Q: What does DFT-PBEsol give for tetragonal scheelite VBiO4?
A: The calculated E_g is 2.05 eV.

Q: What does RS-DDH give for MoN2 (space group P63/mmc, No. 194)?
A: The calculated E_g is 1.44 eV.

Task: estimate the DFT-HSE06 result for L12 Pd3Pt (under biaxial strain of -3% in the (001) plane, other dimensions fixed).
Answer: calculated E_g 0.00 eV

Task: estimate the DD-PBE0+SOC result for Sr6SnO8 (space group Fm-3m).
Answer: calculated E_g 5.14 eV

Q: What does DD-RSH-CAM give for bismuthinite (Bi2S3) (space group Pnma, No. 62) (applied [010]–[100] shear of +1.2%)?
A: The calculated E_g is 2.12 eV.
Measurements on unstrained Bi2S3 (orthorhombic, Pnma) find a band gap of 1.3 eV.

Q: What does DFT-HSE06 give for VZrTaN3 (space group P3, No. 143) (constrained to the TaNbVN3 lattice)?
A: The calculated E_g is 0.00 eV.

Task: estimate the DFT-r2SCAN result for fluorite-type CoSi2 (space group Fm-3m, No. 225) (-1% [111] uniaxial strain).
Answer: calculated E_g 0.00 eV

Q: What does DFT-HSE06 give for Al2Ga3P2Sb3 (space group R3m, No. 160) (under biaxial strain of +1% in the (0001) plane, other dimensions fixed)?
A: The calculated E_g is 0.81 eV.